Simulation summary

RPBE gives a single Zr adatom at a B-type step on Zr(0001) (remark: the program warned about an electronic state; the slab's magnetism may be an artefact) an E(step foot) − E(terrace) of -1.065 eV. RPBE gives a single Au adatom at a close-packed step of fcc Co(100) an E(step foot) − E(terrace) of -0.181 eV.